[rev-vdW-DF2] surface-bound CH₃CH₂CH₂CH₃ on (10-11)-oriented hexagonal MoSi₂ with silicon termination: vibrational zero-point energy change accompanying adsorption = 0 eV, q_Bader(ads) = -0.04 e, ΔΦ upon adsorption (1 adsorbate per 1.07 nm²) = -0.14 eV, largest harmonic frequency of the adsorbed species = 2999 1/cm
[B3LYP-D4/C-PCM] third intermediate in the aqueous cleavage of the Si-N bond of Si(NH2)(OH)2-NHSiH3 (a cluster model of silicon nitride) by OH⁻, 3 further explicit waters, etchant at 1 mol/L, associative path; at this point: adduct: Si–N distance to the leaving group = 1.748 Å
[ωB97M-V//ωB97X-D3(BJ)] gaseous Hacnac, name: 4-methylamino-3-penten-2-one: vertical IP = 7.81 eV, first adiabatic ionization energy = 7.59 eV
[r²SCAN with semicore states] amorphous In-Ga oxide (In:Ga = 1:1), O atom (bonded to 4 In at 2.10 to 2.16 Å), defect-free, quenched sample 1 (remark: such values missed their lab check; a learned potential made the glass; the sign means little, as η is near 1): oxygen-17 quadrupolar coupling C_Q = 1.37 MHz
[RPBE//r²SCAN+rVV10] α-cristobalite SiO2(101) with 4.9 single silanols per nm², reaction O-H* + SiH3(NSi2H6) → O-SiH2(NSi2H6)* + H2 (first ligand exchange), 1.63 nm² cell (remark: not checked against measurements; includes a rearrangement after desorption): energy required to desorb the gaseous product = -0.19 eV
[B3LYP-D4/C-PCM with no outer waters] triply charged cation [Co(C₆H₅N₃)(H₂O)₅]³⁺ in water, octahedral, singlet, ligand bound by 1 ring N, protonated at ring N; ligand, in any protonation state: benzotriazole: Co–N(ring) distance = 1.903 Å, shortest bond distance between cobalt and an aqua ligand = 1.916 Å, maximum Co–O distance to coordinated water = 1.943 Å
[DFT-r2SCAN] Cs₅Hg₁₉ (I4/m, no. 87), r²SCAN geometry: a-axis ρ₀λ figure of merit in the constant-mean-free-path approximation = 38.0 ×10⁻¹⁶ Ω m², ρλ along the c axis at constant λ = 72.1 ×10⁻¹⁶ Ω m², constant-mean-free-path ρλ (harmonic mean over the three principal axes) = 45.1 ×10⁻¹⁶ Ω m²
[transition-state theory on RPBE//r²SCAN+rVV10] hydroxylated monoclinic ZrO₂(-111) with 4.5 bridging OH/nm², reaction O-Hf(NEtMe)3* + H2O → O-Hf(NEtMe)2(OH)* + HNEtMe (co-reactant's ligand exchange; following O-H* + Hf(NEtMe)4 → O-Hf(NEtMe)3* + HNEtMe; the grafted Hf is bonded to two O of the surface), periodic surface cell, 1.33 nm² (remark: r2SCAN+rVV10 missed its lab check on barriers; a higher saddle may lie on the way; the barrier may be largely the molecule's release from another site): log rate (base 10, s⁻¹ per free site) with the gas at 1 Torr as the initial state, at 300 °C = -1.1, log rate (base 10, s⁻¹ per free site) with the gas at 1 Torr as the initial state, at 400 °C = -0.7, log10 k (s⁻¹) for barrier crossing from the adsorbed state, 100 °C = 2.8, log10 k (s⁻¹) for barrier crossing from the adsorbed state, 200 °C = 4.9, log10 k (s⁻¹) for barrier crossing from the adsorbed state, 300 °C = 6.3, log10 k (s⁻¹) for barrier crossing from the adsorbed state, 400 °C = 7.3
[DFT-r2SCAN] gallium phosphide (F-43m, no. 216), perfect dislocation of pure screw character, Burgers vector 1/2⟨110⟩, line along ⟨110⟩, core structure: glide set, reconstructed with a double period, dipole array with cores 19 Å apart (remark: this method missed its lab check; the lowest core is split in two, so its energy depends on the cell): core energy relative to the lowest-energy core structure in r2SCAN = 0.011 eV/Å
[PBE0-D3(BJ)/SMD//B3LYP-D4] aqueous cleavage of the Si-O bond of Si(OH)-O at a bridgehead of the cage Si(OSiH2O)3SiH (a cluster model of SiO2) by acid hydrolysis with H3O⁺, 1 M etchant, 3 more waters treated explicitly, associative channel (remark: this method missed its lab check; probably too high, as the hydronium must stay beside the bond): effective activation Gibbs energy at 25 °C (maximum rise above the lowest preceding minimum, reactants included) = 91.4 kJ/mol, log10 of the per-bond transition state theory rate in s⁻¹ at 25 °C in 1 M etchant = -3.2
[CCSD(T)//ωB97X-D3(BJ)] gas-phase electron-impact dissociative ionization Bi(SH) + e⁻ → Bi⁺ + SH + 2e⁻ (remark: not checked against measurements; an atom's spin-orbit lowering may be too small): thermochemical threshold at 0 K = 9.43 eV
[DFT-HSE06] AlN (wurtzite), Mg content 16.7% and Zr content 16.7% of cation sites, zero external stress, random alloy modelled by one Al₃₂Mg₈Zr₈N₄₈ SQS (remark: the same calculation in r2SCAN+rVV10 missed its lab check): electromechanical coupling factor kt² = 18.3 %